Computed values

Compound & Case & Method & Remark & O 1s binding energy shift in the initial-state approximation, relative to the O mean in the pristine film [eV] & ΔEB(O 1s, initial state) with respect to the same site in the defect-free cell [eV] \\
\hline
amorphous InGaZnO4 (cooled at 3 K/ps) & O atom (bonded to 1 In, 1 Ga and 1 Zn; 3.67 Å from the defect) at an O vacancy holding one H (charge -1; as H on metal; the missing O was bonded to 1 In, 1 Ga and 1 Zn; nearest metals In at 1.7 Å, Ga at 1.8 Å, Zn at 2.1 Å, Zn at 2.8 Å and Ga at 3.1 Å) & r²SCAN & not checked against measurements; a learned potential made the glass; metals trap two of the electrons, and in HSE06 such forms are almost never as stable as charge +1; without the cell's charged background, about 0.2 eV higher per unit of positive charge; with the core hole its sign may differ & 0.19 & -0.09 \\